DFT results

| Formula | Functional | Result |
|---|---|---|
| CH3C(C)CH adspecies on the Si termination of Mo5Si3(110) | rev-vdW-DF2 | closest C(ads)–Si(surf) contact 1.87 Å; closest C(ads)–Mo(surf) contact 2.11 Å; maximum C–C bond distance in the adsorbate 1.51 Å; C-H bond length of the adsorbed species 1.10 Å |
| CH2NH2 adsorbate on the Ni/Si-terminated NiSi(111) facet | rev-vdW-DF2 | closest C(ads)–Si(surf) contact 1.95 Å; closest N(ads)–Si(surf) contact 2.05 Å; C-H bond length of the adsorbed species 1.10 Å; C-N bond length of the adsorbed species 1.50 Å; N-H bond length of the adsorbed species 1.03 Å |
| cyclo[CCCHCHCHCH] adsorbed on Si-terminated C54-TiSi2(111) | rev-vdW-DF2 | closest C(ads)–Si(surf) contact 1.89 Å; closest C(ads)–Ti(surf) contact 2.47 Å; maximum C–C bond distance in the adsorbate 1.43 Å |
| CH2C(CH)CH2 adsorbed on the Si-terminated (112) surface of tetragonal WSi2 | rev-vdW-DF2 | closest C(ads)–Si(surf) contact 1.85 Å; closest C(ads)–W(surf) contact 2.47 Å; max. C-H bond length (adsorbate) 1.10 Å; maximum C–C bond distance in the adsorbate 1.48 Å |
| Pt(MeCp)(CH3)3 adsorbed on Si-terminated PtSi(011) (axes b < a < c) | rev-vdW-DF2 | closest C(ads)–Si(surf) contact 2.10 Å; max. Pt-C bond length (adsorbate) 2.51 Å; maximum C–C bond distance in the adsorbate 1.49 Å |
| CH3CH2CH2CH2 adspecies on the Si termination of Mo3Si(110) | rev-vdW-DF2 | closest C(ads)–Si(surf) contact 1.93 Å; maximum C–C bond distance in the adsorbate 1.53 Å |
| HCHO adsorbed on Si-terminated CoSi2(111) | rev-vdW-DF2 | closest C(ads)–Si(surf) contact 1.99 Å; closest O(ads)–Si(surf) contact 1.76 Å; closest O(ads)–Co(surf) contact 2.05 Å; C-H bond length of the adsorbed species 1.10 Å; C-O bond length of the adsorbed species 1.47 Å |
| CH3CH2C* on the Si-terminated hexagonal MoSi2(10-11) surface | rev-vdW-DF2 | closest C(ads)–Si(surf) contact 1.93 Å; closest C(ads)–Mo(surf) contact 2.64 Å; adsorbate C–C bond length 1.53 Å; C-H bond length of the adsorbed species 1.10 Å |